Calculated properties

According to PBEsol, In randomly substituted for Si in nickel monosilicide (space group #62) (24% of Si sites, equivalent to 12.0 per 100 total lattice sites) (remark: a cell changed shape, which a film might not allow) has a density of 6.96 g/cm³ and a volume change from the perfect crystal with as many sites (uncertain by 0.5 points or more) of 8.5 %.

According to PBEsol ΔSCF on HSE06 geometries, an Al atom (bonded to 4 O at 1.74 to 1.79 Å; 2.2 Å from the defect's centre; 0.1 Å into the amorphous InGaZnO4 from the interface) at an O vacancy (charge 0; 0.2 Å into the amorphous InGaZnO4 from the interface) in a stack of amorphous Al2O3 on an amorphous InGaZnO4 substrate (remark: atoms' shifts narrowly missed their lab check; one small model of the interface; the frozen core made Al's shifts 12% off in test molecules; the band offset between the layers probably has the wrong sign) has a core-level Al 2p binding-energy shift (relative to the mean line inside the amorphous Al2O3 without the defect) of -0.44 eV, an initial-state part of the Al 2p shift (relative to the mean line inside the amorphous Al2O3 without the defect) of -0.22 eV and a final-state (screening) part of the Al 2p shift (relative to the mean line inside the amorphous Al2O3 without the defect) of -0.22 eV.

At the r2SCAN with HSE06 band edges level, an erbium-for-gallium substitution in gallium aluminum phosphide Ga3AlP4 (space group #215) (atomically ordered alloy, growth limit most favourable to defect formation, erbium and gallium chemical potentials of -2.61 and 0 eV, respectively, measured from the elements) (remark: the guest's 4f shell is frozen; not checked against measurements) shows a formation energy with Fermi level at valence band top (charge 0) of 2.33 eV and a formation energy with Fermi level in mid gap of 2.33 eV.

According to r2SCAN, an O atom (bonded to 4 Zn; 2.50 Å from the defect) at an O vacancy with one H 4.0 Å away (charge -1; as H on metal; the missing O was bonded to 4 Zn; the metals nearest to the vacant site are In at 1.9 Å, Zn at 2.0 Å, Zn at 2.0 Å, Zn at 2.0 Å and In at 3.2 Å) in amorphous InZnO_x (In/Zn = 1/5) (remark: such values missed their lab check; a learned potential made the glass; it may ionize in a larger cell; metals trap two of the electrons, and in HSE06 such forms are almost never as stable as charge +1; the sign means little, as η is near 1) has a quadrupole coupling C_Q of ¹⁷O of 2.75 MHz and a field-gradient asymmetry η of 0.95.

According to r2SCAN+rVV10, the band of the skeletal bend at CH bonded to two C and Ru (mixed with the antisymmetric Ru-C stretch of CH bonded to two C and Ru; the higher in wavenumber of 2 such; one mode per cell) at the reacting site after the step Ru(chd)(CO)3 → Ru(chd)(CO)2* + CO (chd = 1,3-cyclohexadiene) on β-Si3N4(0001) surface terminated with 6.0 NH2 and 6.0 NH per nm² (cell area 1.5 nm²) (remark: not checked against measurements; the product may have lower forms) has an infrared intensity (per cell, field normal to the surface) of 0.0 km/mol.

According to RPBE//rev-vdW-DF2, BH3 on the (110) surface of molybdenum precovered with 10.7 oxygen atoms per nm² (surface cell area 1.12 nm²) (remark: the same calculation in rev-vdW-DF2 missed its lab check on clean surfaces; the layer rearranges into a higher form than its reference, and a lower one may exist; the layer has a lower arrangement that the search missed) has an adsorption energy (negative if bound) of -1.64 eV and a change in adsorption energy from the clean surface (positive if weaker) of 0.80 eV.

At the binary-encounter-Bethe (BEB) theory on G0W0 levels//ωB97X-D3(BJ) level, gaseous BOI (name: iodooxoboron) (remark: not checked against measurements) shows a total electron-impact ionization cross section at 100 eV of 7.35 Å², a total electron-impact ionization cross section at 200 eV of 5.76 Å², a total electron-impact ionization cross section at 500 eV of 3.35 Å² and a total electron-impact ionization cross section at 1000 eV of 2.03 Å².

At the r2SCAN level, Zn on Ga's site next to a vacancy of As in zinc-blende GaAs (space group F-43m) (charge 0, atom: Ga with 3 As at 2.50 to 2.62 Å and 1 Ga at 2.98 Å, 2.0 Å from the defect) (remark: the vacancy's electrons may be shared out unevenly) shows a Bader charge of Ga (ground state) of 0.44 e and a change in the Bader charge of Ga (from the perfect crystal) of -0.23 e.